Computed values

Compound, Space group, Case, Functional, Remark, Result, experimental value
Au on Mo's site in free-standing monolayer 2H-MoSe2, -, -, rev-vdW-DF2, such values missed their lab check, transition level above valence band (+2/+1) -0.66 eV; transition level above valence band (+1/0) 0.36 eV, -
isolated rhenium adatom on an unsupported 2H-WS2 monolayer, -, -, r2SCAN+rVV10 + spin-orbit coupling, the same atoms are lower as another defect; such values missed their lab check, transition level above valence band (+1/0) 0.44 eV; transition level below conduction band (+1/0) 1.27 eV; transition level relative to the vacuum level (+1/0) -5.28 eV; transition level above valence band (0/-1) 1.43 eV; transition level below conduction band (0/-1) 0.28 eV; transition level relative to the vacuum level (0/-1) -4.29 eV, -
zinc blende ZnS, -, Al on the Zn site (Al_Zn), r2SCAN with HSE06 band edges + a hydrogenic model with r2SCAN's band mass, the host's gap may be too narrow; this method missed its lab check, transition level above valence band (+1/0) 3.34 eV; transition level below conduction band (+1/0) 0.04 eV, "ZnS (zinc blende, F-43m): defect level below the conduction band 0.18 eV (single crystal, for Al, donor, heavily doped, carrier density vs temperature)"
HfO2, Pca21, "C on O's site, on the O site with 4 Hf neighbours at a mean 2.18 Å, net spin 0 μB at charge +2 and 1 μB at charge +1, in a metastable form at charge +1", DD-r2SCAN, it has rearranged away from the named sites, transition level above valence band (+2/+1) 4.91 eV; transition level below conduction band (+2/+1) 1.97 eV, -